DFT results

Crystal	Space group	Case	Theory	Remark	Result
wurtzite GaN	-	Sc_Ga-Cd_Ga pair	HSE06	shallow levels aren't counted	highest stable charge state 0 e; lowest stable charge state q_min -1 e
WTe2	P-6m2	-	r2SCAN+rVV10	-	E_exfol 13.9 meV Å⁻²; E_exfoliation 50 meV/atom; interlayer binding energy for an energetically more favourable stacking 22.0 meV Å⁻²; single-layer ionisation potential 4.88 eV
cubic ordered Cd0.125Zn0.875Se	F-43m, cubic	V_Zn migration, ion charge: 2, path: the easiest	HSE06 on a learned potential's paths	-	migration energy barrier 1.21 eV
orthorhombic Al6Ba2O11	Pnnm, orthorhombic	interstitial barium (Ba_i) diffusion, ion charge: 2, path: the easiest	HSE06 on a learned potential's paths	-	migration energy barrier 1.84 eV